formula, space group, system, functional, average volume per atom [A^3/atom]
Lu₄PdGe₈, #25, at 10 GPa, PBEsol, 17
PbSi₂N₄, #11, -, r²SCAN, 13
BiAlO₃, #160, -, PET-OMat-S (machine-learned potential), 12
CsGaF₄, #119, -, PBE, 22